lithium germanide Li2Ge (space group Cmcm) by DFT-PBEsol -> lowest ω_opt(Γ) (< 0 if imaginary) 27.67 1/cm
intermetallic Ru2CuAl (space group P4mm) by PET-MAD-S 1.6 (machine-learned potential) -> lowest ω_opt(Γ) (< 0 if imaginary) 166.0 1/cm